DFT results

## In4Al2P3Sb2As (R3), ε_biax = -1.5% in the (10-10) plane
HSE06 results
lattice constant c: 20.68 Å
density: 4.836 g/cm³
mean distance to the nearest neighbour: 2.529 Å
shortest distance from Sb to its first shell of neighbours: 2.625 Å
longest distance from Sb to its first shell of neighbours: 2.740 Å
strain normal to the (10-10) plane: 1.137 %

## SrBi2SnO6 (R3), ε_biax = -1.6% in the (10-10) plane
HSE06 results
lattice constant c: 15.01 Å
density: 7.136 g/cm³
mean distance to the nearest neighbour: 2.110 Å
shortest distance from Bi to its first shell of neighbours: 2.087 Å
longest distance from Bi to its first shell of neighbours: 3.167 Å
strain normal to the (10-10) plane: 9.435 %

## C4H11NO2 (P21/c)
r2SCAN+D3(BJ) results
lattice constant c: 10.25 Å
density: 1.294 g/cm³
mean distance to the nearest neighbour: 1.083 Å
β of the conventional cell: 123.5 °
shortest distance from C to its first shell of neighbours: 1.090 Å
longest distance from C to its first shell of neighbours: 1.529 Å

## Ca2Li5Al2 (P4/mmm)
r2SCAN results
remark: doubtful
lattice constant c: 8.246 Å

## PbGe9 (I-4m2), ε_biax = -0.5% in the (100) plane
r2SCAN results
lattice constant c: 29.02 Å
density: 5.882 g/cm³
mean distance to the nearest neighbour: 2.489 Å
shortest distance from Pb to its first shell of neighbours: 2.659 Å
longest distance from Pb to its first shell of neighbours: 2.659 Å
strain normal to the (100) plane: 0.290 %

## chalcopyrite AgGaS2 (I-42d), +1% uniaxial strain along [100]
HSE06 results
lattice constant c: 10.40 Å
density: 4.613 g/cm³
mean distance to the nearest neighbour: 2.360 Å
shortest distance from Ga to its first shell of neighbours: 2.289 Å
longest distance from Ga to its first shell of neighbours: 2.291 Å
mean transverse strain: -0.398 %
experiment: unstrained AgGaS2 (chalcopyrite, I-42d): a = 5.75, c = 10.29 Å (298 K), density 4.72 g/cm³ (X-ray)

## Hf6CrSn2 (P-62m), ε_biax = +2.4% in the (10-10) plane
r2SCAN results
lattice constant c: 3.571 Å
density: 11.81 g/cm³
mean distance to the nearest neighbour: 2.796 Å
shortest distance from Cr to its first shell of neighbours: 2.571 Å
longest distance from Cr to its first shell of neighbours: 2.638 Å
strain normal to the (10-10) plane: -2.749 %

## Co2NiAl5 (I4mm), -2.4% uniaxial strain along [100]
r2SCAN results
lattice constant c: 12.85 Å
density: 5.240 g/cm³
mean distance to the nearest neighbour: 2.478 Å
shortest distance from Co to its first shell of neighbours: 2.430 Å
longest distance from Co to its first shell of neighbours: 3.268 Å
mean transverse strain: 1.248 %

## ZrTiIr4Cu2 (P4/mmm), ε_biax = +1% in the (100) plane
r2SCAN results
lattice constant c: 14.80 Å
density: 14.77 g/cm³
mean distance to the nearest neighbour: 2.679 Å
shortest distance from Zr to its first shell of neighbours: 2.742 Å
longest distance from Zr to its first shell of neighbours: 2.805 Å
strain normal to the (100) plane: -1.076 %

## SeS (P1), ε_biax = +3% in the (001) plane
HSE06+D3 results
lattice constant c: 9.205 Å
density: 3.005 g/cm³
mean distance to the nearest neighbour: 2.143 Å
shortest distance from S to its first shell of neighbours: 2.031 Å
longest distance from S to its first shell of neighbours: 2.205 Å
strain normal to the (001) plane: -0.323 %
experiment: unstrained SeS (phase not stated): density 3.29 g/cm³

## Cs2InCl5 (P4/mmm), ε_[100] = +0.5%, uniaxial
HSE06 results
lattice constant c: 5.204 Å
density: 3.090 g/cm³
mean distance to the nearest neighbour: 2.817 Å
shortest distance from In to its first shell of neighbours: 2.490 Å
longest distance from In to its first shell of neighbours: 2.602 Å
mean transverse strain: -0.050 %

## GaSnBi (I4mm), +1% biaxial strain in the (100) plane
r2SCAN results
lattice constant c: 12.31 Å
density: 8.449 g/cm³
mean distance to the nearest neighbour: 3.064 Å
shortest distance from Bi to its first shell of neighbours: 3.152 Å
longest distance from Bi to its first shell of neighbours: 3.616 Å
strain normal to the (100) plane: -1.004 %